Task: estimate the B3LYP-D4/C-PCM result for oxidation of the Ge-H bond of GeH(SiH₃)₂-H (SiGe cluster model) by H₂O₂(aq) with HF(aq) (extra explicit H2O: 3, etchant: 1 M and preassociated, oxidation: single-step) (remark: this method missed its lab check; B3LYP-D4 and ωB97M-V disagree, so the saddle may be misplaced; ωB97M-V's barriers for Ge and SiGe are far above those from measured etch rates).
Answer: Gibbs energy rise at 25 °C (between the two points that set ωB97M-V's barrier) 106.6 kJ/mol